Compound & Symmetry & System & expt. & Theory & Remark & Result \\
\hline
an isolated pair of neutral P and Sn atoms & - & lowest electronic state found, head-on collision, by centre-of-mass energy & - & scalar-relativistic MP2 & not checked against measurements & minimum internuclear distance at a collision energy of 1000 eV 0.561 Å; minimum internuclear distance at a collision energy of 3000 eV 0.3793 Å \\
hydrogenated amorphous silicon carbide (SiC:H) with 42% H (modelled as Si40C44H60) & - & one H2 molecule, at one cell's lowest site, centred 2.74 Å from the nearest atom of the undisturbed glass, closest contact H to H 2.60 Å & - & r2SCAN+rVV10 & not checked against measurements; the glass is a bond-switching model & solution energy (relative to the free gas, negative if bound) -0.14 eV; zero-point correction to the dissolution energy 0.04 eV \\
bare NiSi(010), in the setting Pnma, whose b is the shortest axis & - & F atom (bonded to Mo; 3.0 Å above the adsorbate-free surface's top heavy atom) of intact adsorbed MoF6, coverage 0.89 per nm² & - & RPBE ΔSCF on r2SCAN+rVV10 geometries & not checked against measurements; the thin slab distorts; the surface is metastable, as it has a lower form; partly dissociated, with a bond stretched by over 18%; at best metastable, as a reacted form is lower & ΔEB(F 1s) relative to Mo-bonded F in MoF6 gas with the surface's pre-adsorption work function added -4.25 eV \\
amorphous multicomponent oxide with In, Ga and Zn cations in a mole ratio of 1:3:2 & - & O atom (bonded to 2 Ga and 1 Zn at 1.82 to 2.04 Å), non-defective cell, melt-quench realization 2 & - & r2SCAN with semicore states & such values missed their lab check; a learned potential made the glass & C_Q(¹⁷O) 5.97 MHz \\
gaseous Mo(NtBu)Cl2 & - & name: (tert-butylimido)dichloromolybdenum & - & ωB97X-D3(BJ) & - & ZPVE 3.528 eV \\
non-crystalline In-Ga oxide of metal composition In:Ga = 3:1 & - & O atom (of a hydroxyl; neighbours Ga at 1.91 Å (which has 5 O), Ga at 1.95 Å (5 O); H at 0.978 Å; 0.98 Å from the defect) at interstitial H (charge +1; as a hydroxyl; nearest metals Ga at 2.4 Å, In at 2.5 Å, Ga at 2.5 Å, In at 2.6 Å and In at 3.3 Å) & - & HSE06 on r2SCAN geometries & such values missed their lab check; a learned potential made the glass; the sign means little, as η is near 1 & C_Q(¹⁷O) 6.84 MHz; electric-field-gradient (EFG) asymmetry η 0.76 \\
gas-phase reaction Mo(C6H6)2 → Mo(C6H6) + C6H6 & - & - & - & a collision-limit estimate on ωB97M(2)//PBE0-D3(BJ) & not checked against measurements & maximum possible log10 k∞ at 200 °C, k∞ in s⁻¹ -22.1; maximum possible log10 k∞ at 300 °C, k∞ in s⁻¹ -14.9; maximum possible log10 k∞ at 400 °C, k∞ in s⁻¹ -9.9 \\
single gas-phase pair of neutral B and Bi atoms & - & lowest-lying state found, unrestricted orbitals & - & scalar-relativistic r2SCAN & - & twice the total spin projection (2S_z) at 2 Å 2 \\
c-In2O3 & - & S(O) defect, neutral charge state & - & r2SCAN + T-matrix and Boltzmann transport & this method missed its lab check & lattice thermal conductivity (LTC) with 1 × 10^17 defects/cm^3 at room temperature 13.4 W m⁻¹ K⁻¹; κ_lat(300 K) at a defect concentration of 1×10¹⁸ cm⁻³ 13.4 W m⁻¹ K⁻¹; phonon thermal conductivity at room temperature and a defect density of 1 × 10¹⁹ cm⁻³ 13.3 W m⁻¹ K⁻¹; lattice thermal conductivity κL (300 K, 1e20 defects/cm³) 12.1 W m⁻¹ K⁻¹; 300 K lattice thermal conductivity at a defect density of 1E21 cm-3 8.32 W m⁻¹ K⁻¹ \\
H-terminated Si(100)-(2×1) (one H per dimer atom) & - & Cl atom (in Cl3In; bonded to In; one of 2 alike) of reacted InCl3 (inserted into a surface Si-Si bond), surface concentration Γ = 0.85 nm⁻² & - & r2SCAN+rVV10 & other products may be lower & length of the Cl–In bond 2.35 Å; vertical distance above the highest heavy atom of the adsorbate-free surface 3.7 Å \\
methylated amorphous SiO2 (a model of SiOCH), with 2.8 Si-CH3 and 1.4 OH per nm² & - & 2,2,6,6-tetramethyl-3,5-heptanedione (enol) adsorbed, 1.45 nm² cell & - & transition-state theory on optB88-vdW//r2SCAN+rVV10 & not checked against measurements; one patch of a glass that a learned potential made; the slab may have a lower form & Arrhenius activation energy Ea,des for desorption of the intact molecule, T = 250 °C 1.25 eV; decadic logarithm of the molecular desorption rate constant in s⁻¹ at 150 °C 4.0; decadic logarithm of the molecular desorption rate constant in s⁻¹ at 250 °C 6.8; decadic logarithm of the molecular desorption rate constant in s⁻¹ at 350 °C 8.7; decadic logarithm of the molecular desorption rate constant in s⁻¹ at 450 °C 10.1 \\
Cu & Fm-3m & adsorbed atomic H on the (111) surface, unreconstructed, with the A step (close-packed, with a square microfacet), on the vicinal (557) surface with terraces 12.4 Å wide, one H per 7.6 Å of step, with H at the step, in an hcp hollow, bonded to 2 Cu of the terrace and 1 Cu of the step's foot & - & GGA-PBEsol & not checked against measurements & energy relative to the most stable terrace site 0.05 eV \\
surface reaction Al(N(CH3)2)F(ads) → Al(N(CH3)2)(ads) + F(ads) on RhAl(110) with Al/Rh termination & - & - & - & rev-vdW-DF2 & - & stretched Al-F bond length in the TS geometry (bond breaking) 2.56 Å; imaginary frequency of the transition state (magnitude, rigid slab) 130 cm⁻¹; q_ads(TS), net Bader charge 0.14 e; zero-point energy contribution to the forward activation barrier -0.04 eV \\
zinc-blende AlP & F-43m & C on Al's site, charge +1, no free-carrier scattering, 1e20 defects/cm³, 300 K, relaxation-time approximation & - & r2SCAN + T-matrix and Boltzmann transport & this method missed its lab check on dopants that give free carriers; the defect's scattering is probably a little low & 50% accumulation frequency of the lattice thermal conductivity 2.4 THz; phonon mean free path at 50% cumulative thermal conductivity 410 nm \\
ZrO2:Ce in the polar orthorhombic phase at 6.25% cation substitution, the dopants filling adjacent (010) cation planes in turn & - & Zr30Ce2O64 cell relaxed to zero stress, P reversal in 32 f.u., lowest-energy path obtained with no constraints imposed & - & LDA & not checked against measurements; its saddle is one of uniform reversal & energy barrier for polarization reversal 24.1 meV per formula unit \\
Al2O3/In0.5Ga0.5As(001) with the substrate ending in a cation plane & - & O atom (bonded to 2 Al at 1.74 to 1.79 Å and 1 Ga at 1.92 Å; 0.6 Å into the amorphous Al2O3 from the interface) in a stack & - & r2SCAN ΔSCF on HSE06 geometries & atoms' shifts narrowly missed their lab check; one small model of the interface; the alloy is an ordered stand-in & core-level shift (CLS) of O 1s from its mean binding energy at interior sites of the amorphous Al2O3 0.07 eV \\
an antiparallel bilayer of HfSe2 on ZrSe2 midway between AbC AcB and AbC BaC stacking & - & sites lettered from the bottom, anions in capitals, strained to a common lattice & - & r2SCAN+rVV10 & not checked against measurements & relative stacking energy (AbC AcB set to zero) 14.12 meV per unit cell; interlayer distance between facing atomic planes 3.268 Å; potential step (top vacuum minus bottom vacuum) 28.5 mV \\
NbSi2 & P6222 & Si vacancy & - & GGA-PBEsol & the same calculation in r2SCAN missed its lab check on diffusion in compounds & effective defect formation energy in the stoichiometric compound at 300 °C 2.50 eV \\
electron-impact cracking of Ni(CO)2(OH2) gas to Ni(CO)(OH2)⁺ + CO + 2e⁻ & - & - & - & ωB97M-V//ωB97X-D3(BJ) & not checked against measurements; unsure, as CCSD(T) disagrees; the double hybrid and the other functionals disagree & 0 K thermochemical threshold energy 7.38 eV \\
an O vacancy near the interface of orthorhombic Hf0.5Zr0.5O2(100) on amorphous SiO2 & - & 2.1 Å into the amorphous SiO2 from interface 2, at a site bonded to 2 Si & - & HSE06 & one site in one model; not converged with the cell's size; this method missed its lab check & effective Hubbard correlation energy U of the defect at charge +1 -1.80 eV \\
an isolated pair of neutral Cu and La atoms & - & lowest electronic state found, spin-unrestricted & - & scalar-relativistic r2SCAN & - & expectation value of S² at a separation of 2.2 Å 2.02 \\
gaseous Si(OH)3(OEt) & - & name: ethoxytrihydroxysilane & - & ωB97M-V//ωB97X-D3(BJ) & - & change in cation energy upon geometry optimization from the neutral structure -0.87 eV \\
hydroxylated monoclinic HfO2 (-111) facet with 2.3 terminal OH and 2.3 μ-OH groups per nm² & - & reacted CF3COOH (split into C2F3O2 (on Hf) and H (on O)), surface concentration Γ = 0.76 nm⁻² & - & r2SCAN on r2SCAN+rVV10 geometries & other products may be lower & change in vacuum level on adsorption (after minus before) 0.07 eV \\
wurtzite CdSe & - & Ti(Cd) defect & CdSe (P63mc): defect level above the valence band 1.69 eV (for Ti, donor (0/+), substitutional on cation site) & HSE06 & spin-orbit coupling matters here, and is left out; less sure for a partly filled d or f shell; this method missed its lab check & (+2/+1) level relative to the valence band maximum 0.44 eV; (+2/+1) level's depth below the conduction band minimum 1.14 eV; (+1/0) level relative to the valence band maximum 1.40 eV; (+1/0) level's depth below the conduction band minimum 0.19 eV \\
InP (F-43m) at 6.25% C occupancy of the P site (1.2×10²¹ C atoms per cm³) & - & neutral dopants in a periodic supercell, lattice constants fixed at the undoped r2SCAN+rVV10 values, without SOC & - & r²SCAN & the same calculation in HSE06 missed its lab check & calculated energy gap change of the dopant-free host with an equal number of holes in a homogeneous neutralizing background 0.024 eV; optical bandgap increase of the undoped host with as many holes in a homogeneous neutralizing background 0.541 eV; m*_opt (undoped host + jellium, same hole concentration) 0.547 m_0; unscreened plasma energy of the undoped host at the same hole concentration with a jellium background 1.76 eV \\
amorphous multicomponent oxide with In, Ga and Zn cations in a mole ratio of 10:1:1 & - & O atom (neighbours In at 2.13 Å (which has 5 O), In at 2.16 Å (5 O), In at 2.28 Å (6 O), In at 2.42 Å (5 O); 2.72 Å from the defect) at an O vacancy (charge 0; the missing O was bonded to 4 In; nearest metals In at 1.9 Å, In at 2.1 Å, In at 2.3 Å, In at 2.3 Å and In at 3.4 Å) & - & r²SCAN & not checked against measurements; a learned potential made the glass; with the core hole its sign may differ & initial-state chemical shift of the O 1s binding energy from its mean in the defect-free film 0.43 eV; change in the atom's initial-state O 1s binding energy on introducing the defect 0.43 eV \\
gas-phase reaction Zn(Me-amd)2 → Zn(Me-amd) + Me-amd & - & Me-amd: N,N'-dimethylacetamidinato & - & a collision-limit estimate on PBE0-D3(BJ) & not checked against measurements & maximum possible log10 k∞ at 200 °C, k∞ in s⁻¹ -18.0; maximum possible log10 k∞ at 300 °C, k∞ in s⁻¹ -11.3; maximum possible log10 k∞ at 400 °C, k∞ in s⁻¹ -6.6 \\
an isolated pair of neutral Ni and Tc atoms & - & lowest electronic state found, relative to the separate atoms & - & scalar-relativistic CCSD(T) & not checked against measurements; less sure, as one determinant describes the pair poorly & interaction energy at a separation of 1.4 Å 13.78 eV; interaction energy at a separation of 1.6 Å 3.958 eV; interaction energy at a separation of 1.8 Å -0.242 eV; interaction energy at a separation of 2 Å -1.691 eV \\
HNMe2 adsorbed on bare Ti(0001) & - & coverage 0.84 per nm², intact & - & vdW-DF2 & - & shortest bond length between an N atom of the adsorbate and an Ti atom of the surface 2.31 Å \\
fcc Ir(100) under a thin melt-quenched SiC layer & - & layer of 44 atoms per nm², mean of 2 samples, 118 Å² surface cell & - & PBEsol + SOC + Boltzmann transport & the same calculation in r2SCAN missed its lab check; a learned potential made the layer & 1 - p (0 for a specular surface) 0.730; resistivity increase due to surface scattering times film thickness, per surface, for thick films 5.61 μΩ cm nm \\
hydrogenated amorphous silicon nitride (SiN:H) with 20% H (modelled as Si44N62H26) & - & reaction Si-N + H2 → Si-H + H-N of one molecule with one Si-N bond, at one 1.71 Å bond picked as typical, with the attacked Si bonded to 4 N, and the leaving N to 3 Si at angles of 117° and 126° to the bond & - & rev-vdW-DF2 on r2SCAN+rVV10 geometries & not checked against measurements; the glass is a bond-switching model & encounter complex energy relative to the infinitely separated molecule and glass 0.13 eV \\
NHNH* dissociation to 2 NH* on Ni(111) & - & - & - & r2SCAN+rVV10//rev-vdW-DF2 & the same calculation in rev-vdW-DF2 missed its lab check & energy barrier for the surface reaction from the adsorbed initial state 0.51 eV; transition-state level on the energy profile, with the gas-phase reactant as zero -1.77 eV \\